## Nb3B2 (P4/mbm)
PBEsol+DMFT results
largest persistent d-electron local moment in the paramagnet: 0.000 μB
instantaneous d-shell moment (maximum over sites): 1.693 μB